DFT results

tetragonal TlRb4Cl5 (space group I4/m)
functional: r2SCAN+rVV10 shifted to the HSE06 gap
direct-transition absorption onset at α = 1 × 10⁴ cm⁻¹: 5.10 eV
theoretical absorption edge offset above Eg: 0.02 eV
direct-transition absorption onset at α = 10 × 10⁴ cm⁻¹: 5.10 eV
absorption coefficient at 589 nm from direct transitions: 0.00 per μm
ideal solar cell efficiency for a 0.5 μm thick absorber with direct absorption only: 0.0 %

trigonal Ca9O2F14 (space group P-3)
functional: r2SCAN shifted to the HSE06 gap
direct-transition absorption onset at α = 1 × 10⁴ cm⁻¹: 6.35 eV
theoretical absorption edge offset above Eg: 0.16 eV
direct-transition absorption onset at α = 10 × 10⁴ cm⁻¹: 7.59 eV
absorption coefficient at 589 nm from direct transitions: 0.00 per μm
ideal solar cell efficiency for a 0.5 μm thick absorber with direct absorption only: 0.0 %

triclinic Cr2ZnF12 (space group P-1)
functional: r2SCAN+U+rVV10 shifted to the HSE06 gap
direct-transition absorption onset at α = 1 × 10⁴ cm⁻¹: 2.83 eV
theoretical absorption edge offset above Eg: 0.08 eV
direct-transition absorption onset at α = 10 × 10⁴ cm⁻¹: 3.05 eV
absorption coefficient at 589 nm from direct transitions: 0.00 per μm
ideal solar cell efficiency for a 0.5 μm thick absorber with direct absorption only: 5.0 %

K2PtO3 (space group P63/mcm)
functional: r2SCAN shifted to the HSE06 gap
direct-transition absorption onset at α = 1 × 10⁴ cm⁻¹: 4.08 eV
theoretical absorption edge offset above Eg: 0.37 eV
direct-transition absorption onset at α = 10 × 10⁴ cm⁻¹: 4.71 eV
absorption coefficient at 589 nm from direct transitions: 0.00 per μm
ideal solar cell efficiency for a 0.5 μm thick absorber with direct absorption only: 0.0 %